Simulation summary

At the ωB97M-V/C-PCM//B3LYP-D4 level, H3PO4-induced Si–O bond breaking in SiF3-OAs(OH)2, a model compound for arsenic-doped oxide (AsSG), in water (plus 3 explicit H2O, etchant conc. 1 M, proceeding associatively on a path other than the lowest found) (remark: this method missed its lab check) shows a ΔG‡ at 25 °C (maximum rise in G from the reactants or any prior minimum) of 78.5 kJ mol⁻¹.
According to LC-ωPBE-D3(BJ)/SMD//B3LYP-D4, aqueous-phase Si–Ge bond scission in the SiGe cluster model Si(GeH3)(OH)2-GeH3 by HO2⁻ without O–O cleavage in the anion (microsolvated by 3 extra waters, 1 mol/L etchant, associative route) (remark: this method missed its lab check; ωB97M-V's barriers for Ge and SiGe are far above those from measured etch rates) has a ΔG‡ at 25 °C (maximum rise in G from the reactants or any prior minimum) of 43.7 kJ mol⁻¹ and a log10 of the per-bond transition state theory rate in s⁻¹ at 25 °C in 1 M etchant of 5.1.
According to ωB97M-V/SMD//B3LYP-D4, H3PO4-mediated Si–N bond scission by water at the Si(OH)2-NH unit of the Si(OH)2NH(SiH2NH)2 ring (silicon nitride cluster model, aqueous phase) (plus 3 explicit H2O, etchant conc. 1 M, proceeding associatively on a path other than the lowest found) (remark: this method missed its lab check; ωB97M-V's Si-N barriers are far below those from measured etch rates) has a ΔG‡ at 25 °C (maximum rise in G from the reactants or any prior minimum) of 45.5 kJ mol⁻¹.
According to PBE0-D3(BJ)/SMD//B3LYP-D4, the HF-assisted hydrolysis of the Si–Cl bond in SiCl2(OH)-Cl in aqueous solution (plus 3 explicit H2O, etchant conc. 1 M, proceeding associatively on a path other than the lowest found) (remark: this method missed its lab check) has a ΔG‡ at 25 °C (maximum rise in G from the reactants or any prior minimum) of 58.4 kJ mol⁻¹.
At the ωB97M-V/SMD//B3LYP-D4 level, the aqueous cleavage of the Si-Si bond of SiH-Si under the dimer of a nine-atom cage cut from Si(100) and capped with H (a cluster model of silicon) by water (3 additional explicit water molecules, pure water, associative pathway, not the lowest one found) (remark: this method missed its lab check; the vibrations don't confirm a saddle) shows a ΔG‡ at 25 °C (maximum rise in G from the reactants or any prior minimum) of 132.0 kJ mol⁻¹.
According to r²SCAN-D4/SMD//B3LYP-D4, Ga–N bond cleavage in GaCl2(H2O)-NH2 (a cluster model of GaN) by HCl in aqueous solution (3 more waters included explicitly, 1 mol dm⁻³ etchant with its components already associated, metal first takes up the new ligand) (remark: this method missed its lab check; the metal has fewer neighbors than in many solids, so may react far more easily than its film; the metal may hold too few waters; ωB97M-V's barriers on metals are below measured ones) has a ΔG‡ at 25 °C (maximum rise in G from the reactants or any prior minimum) of 43.7 kJ mol⁻¹ and a log10 k (Eyring, per bond, k in s⁻¹, 25 °C, 1 M preassociated etchant) of 5.1.
At the r²SCAN-D4/SMD//B3LYP-D4 level, the cleavage of the Si–N bond of the silicon nitride cluster model Si(OH)F2-NHSiH3 by H3PO4 in aqueous solution (microsolvated by 3 extra waters, 1 mol/L etchant, associative route) (remark: this method missed its lab check; ωB97M-V's Si-N barriers are far below those from measured etch rates) shows a ΔG‡ at 25 °C (maximum rise in G from the reactants or any prior minimum) of 24.1 kJ mol⁻¹ and a log10 of the per-bond transition state theory rate in s⁻¹ at 25 °C in 1 M etchant of 8.6.
At the r²SCAN-D4/SMD//B3LYP-D4 level, aqueous germanium–hydrogen bond oxidation in the Ge(SiH3)(OH)2–H cluster model of SiGe with H2O2 as the oxidant (extra explicit H2O: 3, etchant: 1 mol/L, mechanism: one-step oxidation) (remark: this method missed its lab check; B3LYP-D4 and ωB97M-V disagree, so the saddle may be misplaced; ωB97M-V's barriers for Ge and SiGe are far above those from measured etch rates) shows a ΔG‡ at 25 °C (maximum rise in G from the reactants or any prior minimum) of 79.3 kJ mol⁻¹ and a log10 of the per-bond transition state theory rate in s⁻¹ at 25 °C in 1 M etchant of -1.1.
At the ωB97M-V/C-PCM//B3LYP-D4 level, the Si–Si bond-breaking reaction of NH4⁺/F⁻ with SiH(SiH3)2-SiH3, a cluster model for silicon, in water (3 extra explicit H2O, [preassociated etchant] = 1 M, associative alternative to the lowest-energy path found) (remark: this method missed its lab check; rough, as a constrained structure stands in for a saddle) shows a ΔG‡ at 25 °C (maximum rise in G from the reactants or any prior minimum) of 119.4 kJ mol⁻¹.
According to LC-ωPBE-D3(BJ)/SMD//B3LYP-D4, Si-Si scission by F⁻(aq) (Si model cluster: SiH(OH)2-SiH3) (plus 3 explicit H2O, etchant conc. 1 M, proceeding associatively on a path other than the lowest found) (remark: this method missed its lab check) has a ΔG‡ at 25 °C (maximum rise in G from the reactants or any prior minimum) of 66.8 kJ mol⁻¹.
At the DLPNO-CCSD(T)/CBS//B3LYP-D4 plus ωB97M-V/SMD solvation level, the aqueous cleavage of the Si-F bond of Si(OSiH3)3-F (a cluster model of fluorinated SiO2) by acid hydrolysis with H3O⁺ (plus 3 explicit H2O, etchant conc. 1 M, proceeding associatively on a path other than the lowest found) (remark: this method missed its lab check; probably too high, as the hydronium must stay beside the bond) shows a ΔG‡ at 25 °C (maximum rise in G from the reactants or any prior minimum) of 126.0 kJ mol⁻¹.
According to ωB97M-V/C-PCM//B3LYP-D4, rupture of the silicon–carbon bond of the low-k organosilicate model compound Si(CH3)3-CH3 by the HF2⁻ anion in an aqueous medium (with 3 extra water molecules treated explicitly, 1 mol L⁻¹ etchant, direct pathway involving no adduct) (remark: this method missed its lab check; B3LYP-D4 and ωB97M-V disagree, so the saddle may be misplaced) has a ΔG‡ at 25 °C (maximum rise in G from the reactants or any prior minimum) of 185.1 kJ mol⁻¹ and a log10 of the per-bond transition state theory rate in s⁻¹ at 25 °C in 1 M etchant of -19.6.
At the PBE0-D3(BJ)/SMD//B3LYP-D4 level, Ge–Si bond oxidation in GeHF2-SiH3 (SiGe cluster model) by aqueous H2O2 (3 extra explicit H2O, [etchant] = 1 M, multistep oxidation pathway) (remark: this method missed its lab check; ωB97M-V's barriers for Ge and SiGe are far above those from measured etch rates) shows a ΔG‡ at 25 °C (maximum rise in G from the reactants or any prior minimum) of 80.2 kJ mol⁻¹ and a log10 of the per-bond transition state theory rate in s⁻¹ at 25 °C in 1 M etchant of -1.3.
At the PBE0-D3(BJ)/SMD//B3LYP-D4 level, the breaking of the Sc-O bond in a cluster model of Sc2O3, ScF2(H2O)-OSc(OH)2(H2O), by HF with H3O⁺ participation in the aqueous phase (with 3 extra explicit solvent waters and 1 molar etchant (already assembled), an alternative to the lowest-lying pathway found, new ligand first attaches to the metal center) (remark: this method missed its lab check; the metal has fewer neighbors than in many solids, so may react far more easily than its film; the metal may hold too few waters; ωB97M-V's barriers on metals are below measured ones; forms with a further bridge, which can be much lower, were left out) shows a ΔG‡ at 25 °C (maximum rise in G from the reactants or any prior minimum) of 37.3 kJ mol⁻¹.
At the ωB97M-V/C-PCM//B3LYP-D4 level, aqueous-phase scission of the silicon–germanium bond in SiH(GeH3)(SiH3)-GeH3 (a molecular model for SiGe) by the HF2⁻ ion (plus 3 explicit H2O, etchant conc. 1 M, proceeding associatively on a path other than the lowest found) (remark: this method missed its lab check; ωB97M-V's barriers for Ge and SiGe are far above those from measured etch rates) shows a ΔG‡ at 25 °C (maximum rise in G from the reactants or any prior minimum) of 108.2 kJ mol⁻¹.
At the PBE0-D3(BJ)/SMD//B3LYP-D4 level, the aqueous-phase F⁻ attack that cleaves the Si–N bond of the SiN_x model cluster Si(OH)3-NH2 (plus 2 explicit H2O, etchant conc. 1 M, proceeding associatively on a path other than the lowest found) (remark: this method missed its lab check; ωB97M-V's Si-N barriers are far below those from measured etch rates) shows a ΔG‡ at 25 °C (maximum rise in G from the reactants or any prior minimum) of 38.4 kJ mol⁻¹.